Computed values

Formula; Space group; Method; Difference between the lowest direct and fundamental band gaps (E_dir − E_g) in DD-r2SCANH [eV]
aluminum phosphate (AlPO4); I-43m; DD-r²SCANH; 0.00
HgTaF6; P-1; DD-r²SCANH with spin-orbit coupling; 0.06
BiNbO4; P213; DD-r²SCANH with spin-orbit coupling; 0.01
CsBiSe2; R-3m; DD-r²SCANH with spin-orbit coupling; 0.31
aluminum fluoride (AlF3); P6_322; DD-r²SCANH; 0.01
SrCdHf2O6; Pmn2_1; DD-r²SCANH with spin-orbit coupling; 0.02
BiGaO3; R3c; DD-r²SCANH with spin-orbit coupling; 0.18
BiHg3SeS3Br; P6_3mc; DD-r²SCANH with spin-orbit coupling; 0.16
Si6B7P7H36; C2; DD-r²SCANH; 0.00
Al2O3; Amm2; DD-r²SCANH; 0.06
spinel cadmium indium sulfide; -; DD-r²SCANH with spin-orbit coupling; 0.12
GaTe3Cl4; P1; DD-r²SCANH with spin-orbit coupling; 0.00
aragonite-type lanthanum borate; -; DD-r²SCANH with spin-orbit coupling; 0.04
calcium metaborate (CaB2O4); P2_1; DD-r²SCANH; 0.06
NbO2I; Pnma; DD-r²SCANH with spin-orbit coupling; 0.21
NaLiPdSe2; Cmc21; DD-r²SCANH with spin-orbit coupling; 0.57
Li4Si3(BF4)4F12; I-43m; DD-r²SCANH; 0.03
Mg2NbN3; Cmcm; DD-r²SCANH with spin-orbit coupling; 0.14
NaSr2TcO6; P2_1/c; DD-r²SCANH with spin-orbit coupling; 0.10
calcium sulfate (CaSO4); P2_13; DD-r²SCANH; 0.01
Cs10Rb2TiPb5Sn3S4; P1; DD-r²SCANH with spin-orbit coupling; 0.12
AlGeSe; R-3m; DD-r²SCANH with spin-orbit coupling; 0.14
barium carbide (BaC2); Cmmm; DD-r²SCANH with spin-orbit coupling; 0.84
potassium stannate (K2SnO3); Pnma; DD-r²SCANH with spin-orbit coupling; 0.00
indium diiodide (InI2); Pnna; DD-r²SCANH with spin-orbit coupling; 0.00
ScF3; P2221; DD-r²SCANH; 0.05
strontium oxide (SrO); P6_3/mmc; DD-r²SCANH with spin-orbit coupling; 0.00
calcite-type barium carbonate; -; DD-r²SCANH with spin-orbit coupling; 0.00
ZnAl2S4; Cmc21; DD-r²SCANH with spin-orbit coupling; 0.34
magnesium metasilicate (MgSiO3); Pnma; DD-r²SCANH; 0.00
LuZrO3F; P2_1; DD-r²SCANH with spin-orbit coupling; 0.03
SrZr(BO3)2; P-31c; DD-r²SCANH with spin-orbit coupling; 0.00